{"formula": "β-SiB3 (010) on a PbFCl-type lanthanum fluorosulfide (001) substrate", "xc": "r²SCAN+rVV10", "work of separation [J/m²]": 0.770, "shortest distance across [Å]": 2.21, "interface dipole [eV]": 0.148}
{"formula": "N-terminated ε-TaN-type tantalum nitride (11−21)–tungsten (110) interface", "xc": "r²SCAN+rVV10", "work of separation [J/m²]": 3.87, "work of adhesion (at most twice the metal's surface energy) [J/m²]": 3.87, "contact angle [degrees]": 90.6, "spacing [Å]": 1.18}
{"formula": "rutile ruthenium dioxide (100) on a C49 zirconium disilicide (001) substrate", "xc": "r²SCAN+rVV10", "work of separation [J/m²]": 3.66, "shortest distance across [Å]": 1.66, "contact potential [eV]": 1.31}
{"formula": "cubic lithium telluride (110) on a cubic lithium sulfide (110) substrate, lattice match 4", "xc": "r²SCAN+rVV10", "work of separation [J/m²]": 0.402, "shortest distance across [Å]": 2.44, "interface dipole [eV]": 0.102}
{"formula": "cubic strontium sulfide (100) on a tetragonal AlGaAs2 (100) [zincblende (110)] substrate", "xc": "r²SCAN+rVV10", "work of separation [J/m²]": 0.445, "shortest distance across [Å]": 2.33, "interface dipole [eV]": -1.66}
{"formula": "cubic copper(I) chloride (110) on a C-type holmium oxide (110) substrate", "xc": "r²SCAN+rVV10", "work of separation [J/m²]": 1.18, "shortest distance across [Å]": 1.86, "interface dipole [eV]": 2.68}
{"formula": "hexagonal beryllium oxide (10-10) on a rock-salt potassium fluoride (100) substrate", "xc": "r²SCAN+rVV10", "work of separation [J/m²]": 0.583, "shortest distance across [Å]": 1.61, "interface dipole [eV]": 2.57}
{"formula": "tetragonal titanium hydride (101) on a cubic magnesium sulfide (100) substrate", "xc": "r²SCAN+rVV10", "remark": "this method failed a lab check: work of separation", "work of separation [J/m²]": 0.515}
{"formula": "cubic AuZn (100) on a hexagonal gallium nitride (10-10) substrate", "xc": "r²SCAN+rVV10", "remark": "this method failed a lab check: work of separation", "work of separation [J/m²]": 2.30}
{"formula": "R3c LiTaO3(11-20) on Fd-3m La2Hf2O7(110)", "xc": "r²SCAN+rVV10", "work of separation [J/m²]": 1.61, "shortest distance across [Å]": 1.94, "interface dipole [eV]": 0.928}
{"formula": "tetragonal strontium tungstate (112) on a chalcopyrite CaGeN2 (110) substrate, lattice match 2", "xc": "r²SCAN+rVV10", "work of separation [J/m²]": 1.20, "shortest distance across [Å]": 1.88, "interface dipole [eV]": 0.983}
{"formula": "orthorhombic magnesium silicon nitride (120) on an orthorhombic AlGaN2 (010) [wurtzite (10-10)] substrate, lattice match 4", "xc": "r²SCAN+rVV10", "work of separation [J/m²]": 4.22, "shortest distance across [Å]": 1.78, "interface dipole [eV]": -0.622}
{"formula": "L12 CuAu3 (110) on a zinc-blende beryllium telluride (110) substrate", "xc": "r²SCAN+rVV10", "remark": "this method failed a lab check: work of separation", "work of separation [J/m²]": 1.33}
{"formula": "hexagonal indium nitride (11-20) on a hexagonal YCuO2 (11-20) substrate, lattice match 2", "xc": "r²SCAN+rVV10", "work of separation [J/m²]": 1.55, "shortest distance across [Å]": 2.14, "interface dipole [eV]": 1.44}
{"formula": "hexagonal tantalum disilicide (10-10) on a tetragonal titanium hydride (101) substrate", "xc": "r²SCAN+rVV10", "work of separation [J/m²]": 2.30, "shortest distance across [Å]": 1.85, "contact potential [eV]": -0.323}
{"formula": "I4/mmm TiAl3(101) on P21/c ZrO2(11-1)", "xc": "r²SCAN+rVV10", "remark": "this method failed a lab check: work of separation", "work of separation [J/m²]": 1.57}